PtTiTe3S (P3m1) by r2SCAN+D3(BJ) => density of electronic states g(E) within roughly 0.2 eV on either side of the Fermi level 0.530 states/eV per atom, spin polarization near E$_{F}$ 65.73 %, isotropic shear modulus μ (Hill approximation) 18.42 GPa, E$_{Hill}$ 47.36 GPa, stiffness matrix element C11 104.0 GPa, stiffness matrix element C12 43.93 GPa
YAg$_{2}$Zn$_{2}$ (I4/mmm), ε$_{biax}$ = +2.4% in the (110) plane by PBEsol => density of electronic states g(E) within roughly 0.2 eV on either side of the Fermi level 0.540 states/eV per atom, E$_{strained}$ − E$_{unstrained}$ 10.60 meV/atom, average in-plane stress (σ$_{xx}$ + σ$_{yy}$)/2 (tensile > 0) 3.722 GPa